Simulation summary

formula, space group, case, functional, remark, ⁴⁷Ti Fermi contact term a_iso [MHz], dipolar hyperfine constant T for ⁴⁷Ti (A∥ = a_iso + 2T) [MHz]
anatase titania, #141, "Cu_Ti, charge +1, spin 2, about Cs symmetry, nucleus: Ti with 6 O at 1.84 to 2.28 Å, 3.32 Å from the atom with the most spin", PBEsol on HSE06 geometries, "hardly checked against measurements for such a metal; a lower, rearranged state exists", 1.48, 0.06